{"compound": "Hg3SeTe2", "space_group": "P3m1", "system": "(11-20) surface, 9.1 Å film", "method": "PET-OMat-S (machine-learned potential)", "E_surf [J m⁻²]": 0.08}
{"compound": "CaZnC₂O₆", "space_group": "R3̄", "method": "HSE03", "calculated largest energy gap near the Fermi level [eV]": 5.896, "calculated gap between the highest occupied and lowest unoccupied levels [eV]": 5.896}
{"compound": "Cd3SSe2", "space_group": "Cm", "system": "As substituting for S (site 1 of 2), 1 in 6", "method": "PBEsol", "remark": "doubtful", "substitutional energy [eV]": 2.21}
{"compound": "ordered TiSi₀.₇₅Ge₀.₂₅", "space_group": "P2/m", "system": "neutral point defect V_Si (site 2 of 3), 32-atom cell", "method": "PBEsol", "mean density of states in a window of roughly ±0.4 eV centred on EF [states/eV per atom]": 0.664}
{"compound": "TiNbO₄", "space_group": "P2₁/c", "method": "MACE-MPA-0 (machine-learned potential)", "incompressibility [GPa]": 191}
{"compound": "TaSn2S3Se3", "system": "neutral Se vacancy (site 1 of 3) in a sheet, 27-atom cell", "method": "r2SCAN", "remark": "doubtful", "work function Φ [eV]": 5.42}
{"compound": "ZrGa₃", "space_group": "C2/m", "system": "neutral point defect Bᵢ, 32-atom cell, Zr-rich", "method": "r2SCAN", "remark": "doubtful: it includes the strain energy of another functional's geometry", "ΔEf [eV]": 2.07}
{"compound": "ordered Sn₀.₃₇₅Si₀.₁₂₅Ge₀.₅", "space_group": "P4̄3m", "method": "PBEsol", "mean density of states in a window of roughly ±0.4 eV centred on EF [states/eV per atom]": 0.077, "ΔE_mix vs. F4̄3m SiGe and F4̄3m SnGe [meV/atom]": 30.19}
{"compound": "BiSb5Se3Te6", "space_group": "Cm", "system": "sheet, 2 layers", "method": "LDA", "E_vac − E_CBM [eV]": 4.79}
{"compound": "ordered Ge₀.₂₅Si₀.₇₅", "space_group": "P3̄m1", "system": "point defect Sb_Ge, 1 in 8", "method": "GFN1-xTB (tight binding)", "calculated gap between the highest occupied and lowest unoccupied levels [eV]": 0.000}
{"compound": "B11 TiAg (100)", "system": "10.2 Å film", "method": "PBE", "mean density of states in a window of roughly ±0.2 eV centred on EF [states/eV per atom]": 0.825}
{"compound": "HfVO₄", "system": "film, in (010) orientation,, about 13 Å thick ({110} on the underlying tetragonal axes)", "method": "PBEsol", "cell parameter a [Å]": 3.083, "cell parameter along the b axis [Å]": 6.539, "mean NN distance [Å]": 1.922, "thickness d from the bottommost to the topmost atom [Å]": 12.40}
{"compound": "In₆C₃Te₂S", "space_group": "Cm", "method": "MACE-MPA-0 (machine-learned potential)", "VRH shear modulus G [GPa]": 16.23, "Young's modulus (Voigt–Reuss–Hill average) [GPa]": 41.86, "maximum zone-centre phonon frequency ω_max of the modelled cell [cm⁻¹]": 447.2, "ΔE_mix vs. R3m In₂CTe and R3m In₂CS [meV/atom]": 5.148}
{"compound": "CaCl₂", "space_group": "R3̄m", "system": "2D sheet, 3 layers", "method": "HSE06@PBE", "calculated electronic band gap [eV]": 7.11, "experimental value": "bulk CaCl2 (Pnnm): band gap 10.5 eV (single crystal, XPS and quantum yield)"}
{"compound": "awaruite (Ni₃Fe)", "system": "(111) surface, 4.0 Å film", "method": "EAM (force field)", "E_surf [J m⁻²]": 1.74}
{"compound": "CoNiSi₂", "space_group": "P2₁", "method": "PBEsol", "cell parameter a [Å]": 4.413, "cell parameter along the b axis [Å]": 4.419, "length of lattice vector c [Å]": 4.422, "crystallographic density Dx [g cm⁻³]": 6.693, "mean NN distance [Å]": 2.317, "lattice parameter β (conventional cell) [°]": 90.24}
{"compound": "ordered Mg₀.₅Zn₀.₅O (112̄0)", "space_group": "P3m1", "system": "9.8 Å film", "method": "HSE06@PBE", "ionization energy [eV]": 7.23}
{"compound": "bcc Fe", "system": "point defect Mn_Fe, 6.25% Mn", "method": "PBE", "mean density of states in a window of roughly ±0.4 eV centred on EF [states/eV per atom]": 0.964, "spin polarization P close to the Fermi level [%]": 32.72, "net spin magnetic moment per cell [μ_B]": 32.36, "maximum spin magnetic moment on a single atom [μ_B]": 2.310}
{"compound": "RuCo₆ (001)", "space_group": "C2/m", "system": "16.4 Å film", "method": "PBEsol", "work function Φ [eV]": 4.28}
{"compound": "Ta2NbAl9", "space_group": "C2/m", "method": "LDA", "minimum interatomic distance [Å]": 2.681}
{"compound": "CoNiSi₄ (100)", "space_group": "C2/m", "system": "12.3 Å film", "method": "LDA", "mean density of states in a window of roughly ±0.2 eV centred on EF [states/eV per atom]": 0.266}
{"compound": "KSc₃VP₄", "space_group": "P4̄3m", "method": "LDA", "remark": "doubtful", "mean density of states in a window of roughly ±0.4 eV centred on EF [states/eV per atom]": 0.936}
{"compound": "CdSiNSb (112̄0)", "space_group": "P3m1", "system": "3.9 Å film", "method": "LDA", "ionization energy [eV]": 5.13}
{"compound": "ordered Sn₀.₅Ge₀.₅SSe", "space_group": "Pm", "system": "2D sheet, 4 layers", "method": "PBE+D3(BJ)", "cleavage energy Ecl [J m⁻²]": 0.38}
{"compound": "LaMnAs", "system": "film, in (100) orientation,, about 8 Å thick (on the ordered crystal's own axes)", "method": "r2SCAN", "calculated electronic band gap [eV]": 0.00}
{"compound": "Pb2SSe", "space_group": "P2/m", "method": "PBEsol", "mean atomic volume [Å^3/atom]": 27.0}
{"compound": "Li₃Ga₂AlS₅O", "space_group": "Cm", "method": "PBE+D3(BJ)", "remark": "doubtful", "orientationally averaged effective hole mass (harmonic average) [mₑ]": 0.546}
{"compound": "MnP (100)", "space_group": "Pnma", "system": "10.3 Å film", "method": "LDA", "work function Φ [eV]": 4.88}
{"compound": "SrMgO₂ (001)", "space_group": "Pnma", "system": "11.4 Å film", "method": "rigid-ion Morse (force field)", "E_surf [J m⁻²]": 1.15}
{"compound": "rhombohedral MoS₂", "system": "2D sheet, 2 layers", "method": "HSE06@PBE", "remark": "doubtful", "E_vac − E_CBM [eV]": 3.89, "experimental value": "MoS2 (P63/mmc): electron affinity 4 eV"}
{"compound": "NbMo (010)", "space_group": "Cmmm", "system": "4.6 Å film", "method": "PBE", "mean density of states in a window of roughly ±0.2 eV centred on EF [states/eV per atom]": 1.320}
{"compound": "Bi2Sb2S3Se3", "space_group": "Cm", "system": "neutral Sb-on-S antisite (site 2 of 3), 30-atom cell", "method": "PBE+D3(BJ)", "avg. 1NN radial relaxation around the defect (+ outward, − inward) [Å]": 0.043, "greatest distance moved by any host atom [Å]": 0.097}